## monoclinic CoNi$_2$Si$_3$P$_6$ in No. 5
DFT-r2SCAN results
mean distance from Ni to its 4 nearest neighbours: 2.186 Å
mean distance from Co to its 4 nearest neighbours: 2.154 Å